{"formula": "RbAgFe2Br8", "sg": "P-3", "xc": "r2SCAN+U+rVV10", "mh* (ab plane) [m0]": 6.4, "hole effective mass along the c axis [m0]": 4.5}
{"formula": "BaCaAu5Si2", "sg": "P4/mmm, no. 123", "xc": "r2SCAN meta-GGA", "DOS at the Fermi level (SOC included) [per eV per atom]": 0.29}
{"formula": "SrCaAg2", "sg": "P4/mmm", "xc": "r2SCAN meta-GGA", "avg. Im ε_inter for λ from 800 to 2500 nm": 5.8}
{"formula": "Bi2ZnO4", "sg": "C2/m, no. 12", "xc": "r2SCAN+rVV10", "remark": "elastically unstable", "crystallographic density Dx [g/cc]": 8.77}
{"formula": "LaNi4Cu8", "sg": "I4/mmm", "xc": "r2SCAN meta-GGA", "real part ε1 of the complex permittivity for 633 nm light": -3.4, "imaginary part of the relative permittivity at 633 nm": 19}
{"formula": "Na2TmReN4", "sg": "Pmn21", "xc": "r2SCAN meta-GGA", "me* along a [m0]": 1.8, "b-axis electron effective mass [m0]": 3.2, "c-axis electron effective mass [m0]": 3.3}
{"formula": "UWO5", "sg": "P2221", "xc": "r2SCAN+U", "O 2p electron count per atom (filled states)": 4.7, "band center ε_2p − E_VBM of occupied O states [eV]": -4.58}
{"formula": "Ba2TaOS3", "sg": "Immm", "xc": "r2SCAN meta-GGA", "reflectance at a wavelength of 450 nm [%]": 24, "reflectance at a wavelength of 550 nm [%]": 20, "reflectance at a wavelength of 633 nm [%]": 15, "reflectance at a wavelength of 650 nm [%]": 15}
{"formula": "Rh2Bi5", "sg": "C2/c, no. 15", "xc": "r2SCAN+rVV10", "Rh 4d electron count per atom (filled states)": 8.5, "occupied Rh 4d band center relative to the Fermi level [eV]": -2.42, "Bi 6s electron count per atom (filled states)": 1.9, "occupied Bi 6s band center relative to the Fermi level [eV]": -11.02, "Bi 6p electron count per atom (filled states)": 3.0, "occupied Bi 6p band center relative to the Fermi level [eV]": -3.30}
{"formula": "Na3Fe2PdO6", "sg": "C2/m, no. 12", "xc": "r2SCAN+U", "hole mass along the b-axis [m0]": 15, "hole effective mass at 4° from the a axis [m0]": 19}
{"formula": "Sc2IrAl", "sg": "P4/mmm, no. 123", "xc": "r2SCAN meta-GGA", "interband ε2 at 3 eV": 13, "interband ε2 at 5 eV": 12}
{"formula": "Ca5Al2Sn5", "sg": "C2/m", "xc": "r2SCAN meta-GGA", "reflectance at a wavelength of 450 nm [%]": 56, "reflectance at a wavelength of 550 nm [%]": 55, "reflectance at a wavelength of 633 nm [%]": 53, "reflectance at a wavelength of 650 nm [%]": 53}
{"formula": "Ca6Mg5Al2Si11O36", "sg": "P1, no. 1", "xc": "r2SCAN shifted to the HSE06 gap", "direct optical absorption onset E_onset at 1 μm⁻¹ [eV]": 7.06, "calculated energy difference ΔE (absorption onset minus band gap) [eV]": 0.17, "direct optical absorption onset E_onset at 10 μm⁻¹ [eV]": 8.18, "coefficient of direct absorption for 589 nm light [per μm]": 0.00, "theoretical maximum power conversion efficiency of a 0.5 μm thick solar cell from direct absorption [%]": 0.0}
{"formula": "Ca2MgBr6", "sg": "C2/m, no. 12", "xc": "r2SCAN+rVV10", "hole effective mass along [10−1] [m0]": 0.57, "mh* at 25° from [101] [m0]": 3.1, "hole mass along the b-axis [m0]": 3.2}
{"formula": "Li2HgP4O12", "sg": "P21/c", "xc": "r2SCAN meta-GGA", "first-neighbor distance r(P–O) [Å]": 1.49, "first-neighbor distance r(Li–O) [Å]": 1.97, "first-neighbor distance r(Hg–O) [Å]": 2.12}
{"formula": "C5H4N2O5Sr", "sg": "P21/c", "xc": "r2SCAN+rVV10", "avg. Bader charge (Sr) [e]": 1.71, "avg. Bader charge (C) [e]": 0.88, "avg. Bader charge (O) [e]": -1.30, "avg. Bader charge (N) [e]": -0.76, "avg. Bader charge (H) [e]": 0.47}
{"formula": "RbK2LuV2O8", "sg": "P-3m1", "xc": "r2SCAN meta-GGA", "effective mass of conduction electrons within the a–b plane [m0]": 1.5, "c-axis electron effective mass [m0]": 3.5}
{"formula": "CuFe2(AsO4)2(OH)2", "sg": "P-1, no. 2", "xc": "r2SCAN+U", "As quadrupolar coupling constant CQ (absolute value) [MHz]": 22.5, "highest NQR transition frequency for As [MHz]": 12.2}
{"formula": "La6GaSb2", "sg": "P-62m", "xc": "r2SCAN+rVV10", "d ln M/d ln V": 0.77, "bulk modulus (K) [GPa]": 48.9}
{"formula": "Ba3GaPu2O9", "sg": "P3", "xc": "r2SCAN+U", "magnetic moment per atom [μB/atom]": 0.5}
{"formula": "CsAg2YBr6", "sg": "R3, no. 146", "xc": "r2SCAN+rVV10", "calculated minimum direct band gap [eV]": 2.50}
{"formula": "Sr2Ni3RhSn4", "sg": "P-4m2, no. 115", "xc": "r2SCAN meta-GGA", "CIELAB lightness": 78, "CIELAB a* (+ red, − green)": 1, "CIELAB b*": 10, "metric chroma C*ab": 10}
{"formula": "Ba2BiAlS5", "sg": "Pnma, no. 62", "xc": "r2SCAN+rVV10", "formation enthalpy [eV per atom]": -1.7}
{"formula": "La2Rh3PdSb4", "sg": "P-4m2, no. 115", "xc": "r2SCAN meta-GGA", "interband ε2 at 0.5 eV": 60, "interband ε2 at 0.75 eV": 31, "interband ε2 at 1 eV": 24, "interband ε2 at 1.25 eV": 18, "interband ε2 at 1.5 eV": 15, "interband ε2 at 2 eV": 11}